Calculations on a neutral Se vacancy (site 3 of 4) in Nb2WReSe8 (Pmm2) (24-atom cell, from the pure elements) with HSE (remark: doubtful: it includes the strain energy of another functional's geometry) yield a formation energy of 3.0 eV.

With r²SCAN+D3(BJ)+SOC, we obtain for a neutral P-on-Bi antisite in Ti2PBi (P63/mmc) (32-atom cell, from the pure elements) (remark: doubtful: it includes the strain energy of another functional's geometry) a formation energy of -1.0 eV.